DFT results

wurtzite Al0.83Sc0.17N with Y on 8.33% of the cation sites, stress-free, one quasi-random Al36Sc8Y4N48 cell
functional: r²SCAN+rVV10
mean BEC of Al perpendicular to c: 2.61 e
mean Z*zz of Al (z ∥ c): 2.72 e
mean BEC of Y perpendicular to c: 3.09 e
mean Z*zz of Y (z ∥ c): 3.36 e
mean BEC of Sc perpendicular to c: 3.01 e
mean Z*zz of Sc (z ∥ c): 3.29 e

monoclinic (P21/c) HfO2 with Al on 6.25% and Y on 6.25% of cation sites and compensating vacancies on 3.12% of O sites, 0 GPa, Hf28Al2Y2O62 quasirandom supercell, single configuration
functional: r²SCAN+rVV10
mean Z* of Al: 3.29 e
mean Z* of Hf: 5.05 e
mean Z* of Y: 3.89 e
mean Z* of O: -2.51 e

wurtzite Al0.67Sc0.33N with 16.7% La on the cation sublattice, (0001) film, +3% epitaxial strain, one Al24Sc16La8N48 SQS supercell
functional: r²SCAN+rVV10
mean BEC of Al perpendicular to c: 2.69 e
mean Z*zz of Al (z ∥ c): 2.74 e
mean BEC of Sc perpendicular to c: 3.04 e
mean Z*zz of Sc (z ∥ c): 3.48 e
mean BEC of La perpendicular to c: 3.85 e
mean Z*zz of La (z ∥ c): 3.92 e

AlN (wurtzite), Zn content 8.33% and Hf content 8.33% of cation sites, (0001) film, -3% epitaxial strain, one Al40Zn4Hf4N48 SQS supercell
functional: r²SCAN+rVV10
mean BEC of Al perpendicular to c: 2.57 e
mean Z*zz of Al (z ∥ c): 2.70 e
mean BEC of Zn perpendicular to c: 1.71 e
mean Z*zz of Zn (z ∥ c): 1.96 e
mean BEC of Hf perpendicular to c: 3.58 e
mean Z*zz of Hf (z ∥ c): 4.06 e

wurtzite AlN with Ti on 4.17% of the cation sites and C on 4.17% of the anion sites, stress-free, one quasi-random Al46Ti2C2N46 cell
functional: r²SCAN+rVV10
mean BEC of Al perpendicular to c: 2.56 e
mean Z*zz of Al (z ∥ c): 2.73 e
mean BEC of Ti perpendicular to c: 2.75 e
mean Z*zz of Ti (z ∥ c): 3.58 e
mean BEC of N perpendicular to c: -2.58 e
mean Z*zz of N (z ∥ c): -2.72 e

monoclinic (P21/c) Hf0.5Zr0.5O2 with Al on 3.12% of the cation sites, Sc on 3.12% of the cation sites and compensating vacancies on 1.56% of the O sites, stress-free, one quasi-random Hf15Zr15AlScO63 cell
functional: r²SCAN+rVV10
mean Z* of Al: 3.34 e
mean Z* of Hf: 5.14 e
mean Z* of Zr: 5.22 e
mean Z* of Sc: 3.96 e
mean Z* of O: -2.58 e

AlN (wurtzite), Ca content 8.33% and Si content 8.33% of cation sites, (0001) film, +1% epitaxial strain, one Al40Ca4Si4N48 SQS supercell
functional: r²SCAN+rVV10
mean BEC of Al perpendicular to c: 2.56 e
mean Z*zz of Al (z ∥ c): 2.70 e
mean BEC of Ca perpendicular to c: 2.14 e
mean Z*zz of Ca (z ∥ c): 2.22 e
mean BEC of Si perpendicular to c: 3.10 e
mean Z*zz of Si (z ∥ c): 3.31 e

Al-substituted polar orthorhombic Hf0.5Zr0.5O2 with Al on 6.25% of cation sites and 1.56% of the O sites vacant to compensate it, (111) film, 0% epitaxial strain, one Hf15Zr15Al2O63 SQS supercell
functional: r²SCAN+rVV10
mean Z* of Al: 3.36 e
mean Z* of Hf: 5.20 e
mean Z* of Zr: 5.28 e
mean Z* of O: -2.60 e

wurtzite AlN with 8.33% Sc on the cation sublattice, (0001) film, -1% epitaxial strain, one Al44Sc4N48 SQS supercell
functional: r²SCAN+rVV10
mean BEC of Al perpendicular to c: 2.55 e
mean Z*zz of Al (z ∥ c): 2.69 e
mean BEC of Sc perpendicular to c: 2.96 e
mean Z*zz of Sc (z ∥ c): 3.13 e
mean BEC of N perpendicular to c: -2.58 e
mean Z*zz of N (z ∥ c): -2.73 e

wurtzite Al0.75Sc0.25N with 16.7% Y on the cation sublattice, 0 GPa, Al28Sc12Y8N48 quasirandom supercell, single configuration
functional: r²SCAN+rVV10
mean BEC of Al perpendicular to c: 2.65 e
mean Z*zz of Al (z ∥ c): 2.73 e
mean BEC of Y perpendicular to c: 3.23 e
mean Z*zz of Y (z ∥ c): 3.39 e
mean BEC of Sc perpendicular to c: 3.01 e
mean Z*zz of Sc (z ∥ c): 3.31 e

monoclinic (P21/c) Hf0.5Zr0.5O2 with Al on 6.25% and Ga on 6.25% of cation sites and compensating vacancies on 3.12% of O sites, 0 GPa, Hf14Zr14Al2Ga2O62 quasirandom supercell, single configuration
functional: r²SCAN+rVV10
mean Z* of Al: 3.40 e
mean Z* of Hf: 5.09 e
mean Z* of Zr: 5.14 e
mean Z* of Ga: 3.43 e
mean Z* of O: -2.53 e

wurtzite Al0.67Sc0.33N with C on 2.08% of the anion sites and O on 2.08% of the anion sites, stress-free, one quasi-random Al32Sc16CN46O cell
functional: r²SCAN+rVV10
mean BEC of Al perpendicular to c: 2.63 e
mean Z*zz of Al (z ∥ c): 2.74 e
mean BEC of Sc perpendicular to c: 3.00 e
mean Z*zz of Sc (z ∥ c): 3.32 e
mean BEC of N perpendicular to c: -2.77 e
mean Z*zz of N (z ∥ c): -2.93 e

AlN (wurtzite), Zn content 12.5% and Si content 12.5% of cation sites, 0 GPa, Al36Zn6Si6N48 quasirandom supercell, single configuration
functional: r²SCAN+rVV10
mean BEC of Al perpendicular to c: 2.58 e
mean Z*zz of Al (z ∥ c): 2.72 e
mean BEC of Si perpendicular to c: 3.11 e
mean Z*zz of Si (z ∥ c): 3.24 e
mean BEC of Zn perpendicular to c: 1.76 e
mean Z*zz of Zn (z ∥ c): 1.92 e

layer-ordered wurtzite AlN with B on 16.7% of cation sites, filling one basal plane after the next adjacent one, Al40B8N48 supercell, cell shape and volume relaxed to zero stress
functional: r²SCAN+rVV10
mean BEC of Al perpendicular to c: 2.56 e
mean Z*zz of Al (z ∥ c): 2.77 e
mean BEC of B perpendicular to c: 2.17 e
mean Z*zz of B (z ∥ c): 2.22 e
mean BEC of N perpendicular to c: -2.49 e
mean Z*zz of N (z ∥ c): -2.68 e

wurtzite Al0.75Sc0.25N with hafnium substituted on 6.25% of cation sites and a compensating cation-vacancy concentration of 2.08% of cation sites, (0001) film, -1% epitaxial strain, one Al32Sc12Hf3N48 SQS supercell
functional: r²SCAN+rVV10
mean BEC of Al perpendicular to c: 2.64 e
mean Z*zz of Al (z ∥ c): 2.74 e
mean BEC of Sc perpendicular to c: 3.01 e
mean Z*zz of Sc (z ∥ c): 3.33 e
mean BEC of Hf perpendicular to c: 3.65 e
mean Z*zz of Hf (z ∥ c): 4.52 e

Al0.75Sc0.25N (wurtzite), Zn content 8.33% and Zr content 8.33% of cation sites, 0 GPa, Al28Sc12Zr4Zn4N48 quasirandom supercell, single configuration
functional: r²SCAN+rVV10
mean BEC of Al perpendicular to c: 2.65 e
mean Z*zz of Al (z ∥ c): 2.78 e
mean BEC of Zr perpendicular to c: 3.85 e
mean Z*zz of Zr (z ∥ c): 4.33 e
mean BEC of Sc perpendicular to c: 3.05 e
mean Z*zz of Sc (z ∥ c): 3.34 e

AlN (wurtzite), Mg content 8.33% and Hf content 8.33% of cation sites, (0001) film, 0% epitaxial strain, one Al40Mg4Hf4N48 SQS supercell
functional: r²SCAN+rVV10
mean BEC of Al perpendicular to c: 2.56 e
mean Z*zz of Al (z ∥ c): 2.72 e
mean BEC of Mg perpendicular to c: 1.83 e
mean Z*zz of Mg (z ∥ c): 2.05 e
mean BEC of Hf perpendicular to c: 3.51 e
mean Z*zz of Hf (z ∥ c): 4.02 e

Al0.75Sc0.25N (wurtzite), Zn content 2.08% and Si content 2.08% of cation sites, 0 GPa, Al34Sc12SiZnN48 quasirandom supercell, single configuration
functional: r²SCAN+rVV10
mean BEC of Al perpendicular to c: 2.61 e
mean Z*zz of Al (z ∥ c): 2.74 e
mean BEC of Sc perpendicular to c: 2.99 e
mean Z*zz of Sc (z ∥ c): 3.24 e
mean BEC of Zn perpendicular to c: 1.80 e
mean Z*zz of Zn (z ∥ c): 1.90 e

wurtzite AlN with Mg on 16.7% of the cation sites and Si on 16.7% of the cation sites, (0001) film at -2% biaxial strain, one quasi-random Al32Mg8Si8N48 cell
functional: r²SCAN+rVV10
mean BEC of Al perpendicular to c: 2.54 e
mean Z*zz of Al (z ∥ c): 2.68 e
mean BEC of Mg perpendicular to c: 1.82 e
mean Z*zz of Mg (z ∥ c): 1.95 e
mean BEC of Si perpendicular to c: 3.08 e
mean Z*zz of Si (z ∥ c): 3.18 e

Al-substituted m-phase Hf0.5Zr0.5O2 (P21/c) with an Al cation fraction of 12.5% and a compensating O-vacancy fraction of 3.12%, in-plane lattice fixed to the polar phase's (001) plane at +2% biaxial strain, most stable orientation of this phase, one Hf14Zr14Al4O62 special quasirandom structure
functional: r²SCAN+rVV10
mean Z* of Al: 3.40 e
mean Z* of Hf: 5.09 e
mean Z* of Zr: 5.12 e
mean Z* of O: -2.52 e

Al0.67Sc0.33N (wurtzite), Zn content 8.33% and Ti content 8.33% of cation sites, 0 GPa, Al24Sc16Ti4Zn4N48 quasirandom supercell, single configuration
functional: r²SCAN+rVV10
mean BEC of Al perpendicular to c: 2.71 e
mean Z*zz of Al (z ∥ c): 2.81 e
mean BEC of Sc perpendicular to c: 3.05 e
mean Z*zz of Sc (z ∥ c): 3.36 e
mean BEC of Ti perpendicular to c: 3.56 e
mean Z*zz of Ti (z ∥ c): 4.10 e

wurtzite AlN with Hf on 2.08% of the cation sites and C on 2.08% of the anion sites, stress-free, one quasi-random Al47HfCN47 cell
functional: r²SCAN+rVV10
mean BEC of Al perpendicular to c: 2.54 e
mean Z*zz of Al (z ∥ c): 2.69 e
mean BEC of Hf perpendicular to c: 3.41 e
mean Z*zz of Hf (z ∥ c): 4.86 e
mean BEC of N perpendicular to c: -2.56 e
mean Z*zz of N (z ∥ c): -2.72 e

polar orthorhombic (Pca21) HfO2 with Al on 12.5% of the cation sites, Si on 6.25% of the cation sites and compensating vacancies on 3.12% of the O sites, stress-free, one quasi-random Hf26Al4Si2O62 cell
functional: r²SCAN+rVV10
mean Z* of Al: 3.31 e
mean Z* of Hf: 5.06 e
mean Z* of Si: 3.86 e
mean Z* of O: -2.46 e

monoclinic (P21/c) ZrO2 with Al on 12.5% of the cation sites and W on 6.25% of the cation sites, stress-free, one quasi-random Zr26Al4W2O64 cell
functional: r²SCAN+rVV10
mean Z* of Al: 3.41 e
mean Z* of Zr: 5.27 e
mean Z* of W: 6.46 e
mean Z* of O: -2.56 e

Al0.67Sc0.33N (wurtzite), Ca content 8.33% and Hf content 8.33% of cation sites, 0 GPa, Al24Sc16Hf4Ca4N48 quasirandom supercell, single configuration
functional: r²SCAN+rVV10
mean BEC of Al perpendicular to c: 2.70 e
mean Z*zz of Al (z ∥ c): 2.76 e
mean BEC of Sc perpendicular to c: 3.01 e
mean Z*zz of Sc (z ∥ c): 3.32 e
mean BEC of Hf perpendicular to c: 3.60 e
mean Z*zz of Hf (z ∥ c): 4.33 e

Be-substituted wurtzite Al0.67Sc0.33N, 6.25% on cation sites, with 2.08% of N sites vacant to compensate, 0 GPa, Al29Sc16Be3N47 quasirandom supercell, single configuration
functional: r²SCAN+rVV10
mean BEC of Al perpendicular to c: 2.61 e
mean Z*zz of Al (z ∥ c): 2.76 e
mean BEC of Sc perpendicular to c: 3.00 e
mean Z*zz of Sc (z ∥ c): 3.26 e
mean BEC of Be perpendicular to c: 1.80 e
mean Z*zz of Be (z ∥ c): 1.69 e

monoclinic (P21/c) ZrO2 with Al on 12.5% and Ge on 6.25% of cation sites and compensating vacancies on 3.12% of O sites, 0 GPa, Zr26Al4Ge2O62 quasirandom supercell, single configuration
functional: r²SCAN+rVV10
mean Z* of Al: 3.30 e
mean Z* of Zr: 5.18 e
mean Z* of Ge: 4.12 e
mean Z* of O: -2.52 e

wurtzite AlN, (0001) film at -1% biaxial strain
functional: r²SCAN+rVV10
mean BEC of Al perpendicular to c: 2.53 e
mean Z*zz of Al (z ∥ c): 2.67 e
mean BEC of N perpendicular to c: -2.53 e
mean Z*zz of N (z ∥ c): -2.67 e

wurtzite Al0.75Sc0.25N with Gd on 16.7% of the cation sites, stress-free, one quasi-random Al28Sc12Gd8N48 cell
functional: r²SCAN+rVV10
mean BEC of Al perpendicular to c: 2.66 e
mean Z*zz of Al (z ∥ c): 2.74 e
mean BEC of Gd perpendicular to c: 3.22 e
mean Z*zz of Gd (z ∥ c): 3.39 e
mean BEC of Sc perpendicular to c: 3.04 e
mean Z*zz of Sc (z ∥ c): 3.32 e

Al-substituted m-phase ZrO2 (P21/c) with an Al cation fraction of 12.5% and a compensating O-vacancy fraction of 3.12%, 0 GPa, Zr28Al4O62 quasirandom supercell, single configuration
functional: r²SCAN+rVV10
mean Z* of Al: 3.42 e
mean Z* of Zr: 5.18 e
mean Z* of O: -2.56 e

AlN (wurtzite), Zn content 16.7% and Ge content 16.7% of cation sites, 0 GPa, Al32Zn8Ge8N48 quasirandom supercell, single configuration
functional: r²SCAN+rVV10
mean BEC of Al perpendicular to c: 2.59 e
mean Z*zz of Al (z ∥ c): 2.72 e
mean BEC of Zn perpendicular to c: 1.81 e
mean Z*zz of Zn (z ∥ c): 1.94 e
mean BEC of Ge perpendicular to c: 3.07 e
mean Z*zz of Ge (z ∥ c): 3.21 e

wurtzite Al0.75Sc0.25N with zirconium substituted on 18.8% of cation sites and a compensating cation-vacancy concentration of 6.25% of cation sites, 0 GPa, Al24Sc12Zr9N48 quasirandom supercell, single configuration
functional: r²SCAN+rVV10
mean BEC of Al perpendicular to c: 2.71 e
mean Z*zz of Al (z ∥ c): 2.96 e
mean BEC of Zr perpendicular to c: 4.08 e
mean Z*zz of Zr (z ∥ c): 4.64 e
mean BEC of Sc perpendicular to c: 3.12 e
mean Z*zz of Sc (z ∥ c): 3.52 e